DFT results

1. CeV3O9 in P21/m: r²SCAN density 5.01 g/cm³, signed distance to the hull of all other phases (positive above) 66 meV atom⁻¹, crystal binding energy relative to isolated atoms 6.12 eV atom⁻¹